We ran transition-state theory on RPBE//r2SCAN+rVV10 on the etch step (*Si)2(*SiH)SiF + HF(g) → (*Si)2SiF2 + *SiH2 (HF breaking the Si-Si dimer bond; doped with As; As in place of a subsurface Si, two bonds from the site) on Si(100)-(2×1), with one H on each dimer atom (1.18 nm² cell) (remark: r2SCAN+rVV10 missed its lab check on barriers; a state is metallic, and so sensitive to the k-mesh; for very heavy doping, and the dopant's effect is uncertain by about 0.1 eV) and found that its log10 of the reaction rate per free site in s⁻¹ from the gas phase at 1 Torr and 25 °C is -20.6, its log10 of the reaction rate per free site in s⁻¹ from the gas phase at 1 Torr and 250 °C is -10.4 and its log10 of the reaction rate per free site in s⁻¹ from the gas phase at 1 Torr and 600 °C is -4.9.